Within r²SCAN+rVV10, C13H22O2 (Cc) is found to have a VB1–VB2 splitting of 0.15 eV.
AcSbF8 (P21/m) was studied in DFT-r2SCAN, where its avg. Bader charge (Ac) equals 2.52 e, its avg. Bader charge (Sb) equals 3.42 e and its avg. Bader charge (F) equals -0.74 e.
Within r²SCAN+SOC, orthorhombic NaPdAuO<sub>4</sub> (No. 74) is found to have a valence-band spin-splitting energy of 0.00 meV, a spin-splitting coefficient α<sub>VB</sub> of 0.00 eV Å, an energy separation of the spin-split conduction bands of 0.00 meV and a spin-splitting coefficient α<sub>CB</sub> of 0.00 eV Å.
Within DFT-r2SCAN, orthorhombic Ta<sub>3</sub>Mo (No. 71) is found to have a minimum Ta–Mo interatomic distance of 2.74 angstrom.
cubic Ta<sub>3</sub>Zn<sub>3</sub>C (No. 227) was studied in DFT-r2SCAN, where its calculated E<sub>gap</sub> with SO coupling equals 0.00 eV.
rhombohedral RuIrPd<sub>2</sub> (No. 160) was studied in DFT-r2SCAN, where its avg. Bader charge (Ru) equals 0.23 e, its avg. Bader charge (Ir) equals -0.10 e and its avg. Bader charge (Pd) equals -0.06 e.
monoclinic CdZn<sub>2</sub>Cl<sub>6</sub> (No. 15) was studied in r²SCAN+rVV10, where its electron effective mass along a direction 9° from [100] equals 0.42 m₀, its electron mass 9° off the ab-plane normal equals 0.50 m₀ and its electron effective mass m<sub>e</sub>* along the b direction equals 0.57 m₀.
Within r²SCAN+rVV10, rhombohedral K<sub>2</sub>CaHgBr<sub>6</sub> (No. 146) is found to have a calculated band gap E<sub>g</sub> of 2.60 eV.
Within DFT-r2SCAN, orthorhombic Ba<sub>3</sub>Ag<sub>11</sub> (No. 71) is found to have a C<sub>abs</sub>/V of a small sphere in water (400–700 nm) of 34 μm²/μm³ and a C<sub>abs</sub>/V of a small sphere in water (700–1350 nm) of 5.4 μm²/μm³.
Within r²SCAN+rVV10, tetragonal ordered GdOI<sub>0.5</sub>Cl<sub>0.5</sub> (No. 99) is found to have a hole effective mass m<sub>h</sub>* in the (001) plane of 0.59 m₀ and a m<sub>h</sub>* along c of 41 m₀.
Within DFT-r2SCAN, cubic Pd<sub>2</sub>CuSn (No. 225) is found to have a wavelength of the dip in reflectivity of 420 nm and a reflectance at the dip of 26 %.
Within DFT-r2SCAN, orthorhombic MgRhAl<sub>3</sub> (No. 62) is found to have a density of states at the Fermi level of 0.33 per eV per atom.